Computed values

H_fcc/Ru(0001) at θ_H = 1, surface Ru atom (bonded to 2 H and 9 Ru, and to N of the adsorbate; 0.1 Å above the adsorbate-free surface's top heavy atom; one of 3 alike) beside adsorbed atomic N, areal coverage of 0.99 per square nanometer by PBEsol ΔSCF on r2SCAN+rVV10 geometries (remark: at best metastable, as a reacted form is lower; a bond of the surface opens) → Ru 3d5/2 core-level binding energy (CLBE, Fermi-level reference, aligned to one measured peak) 279.91 eV, E_B(Ru 3d5/2) − E_B(substrate Ru 3d5/2) -0.08 eV